First-principles data

At the BEEF-vdW level, B3AsSb2 in Cm, monoclinic (remark: doubtful: it relaxed to a cell whose proportions differ from the given one's by over 8%) shows a mean atomic volume of 18.3 Å3/atom.

At the r2SCAN level, Pt3ZnPbSb in Cm shows a mean atomic volume of 19.7 Å3/atom.

At the r2SCAN level, ordered Zn0.5Hg0.5S0.25Se0.75 in P-421m, tetragonal shows a mean atomic volume of 25.1 Å3/atom.

At the PET-OMat-S (machine-learned potential) level, UK2Br6 in Fm-3m, cubic shows a mean atomic volume of 38.1 Å3/atom.

According to PBEsol, Al7Pd2Y3 in R-3m, rhombohedral has a mean atomic volume of 18.5 Å3/atom.

At the HSE06 level, ZnPd3Mg4 in R-3m, rhombohedral shows a mean atomic volume of 16.3 Å3/atom.

At the PET-OMat-S (machine-learned potential) level, Gd2BaSe3 in P-3m1, trigonal (remark: not the ground state) shows a mean atomic volume of 28.4 Å3/atom.

At the SevenNet-0 (machine-learned potential) level, Ir5NiCu4 in P3m1 shows a mean atomic volume of 13.4 Å3/atom.